{"formula": "substitutional Pd on the Ni site in amorphous Ni50Zr50", "case": "unweighted average over sites", "xc": "PBEsol on r²SCAN geometries", "remark": "the same calculation in r2SCAN missed its lab check; a learned potential made the glass; only 1 site gave a value; sites were chosen for an easy hop of the host's atom", "vacancy-hop activation energy relative to Ni self-diffusion (migration barrier difference minus binding energy) [eV]": 0.01}